crystal; symmetry; theory; lowest zone-center optical phonon frequency (negative if imaginary) [cm-1]
Ca₂BiF; P4/nmm; optB88-vdW; 50.49
ordered Ta₀.₂₅Nb₀.₇₅As₀.₅P₀.₅; Cm; PET-OMat-S (machine-learned potential); 121.2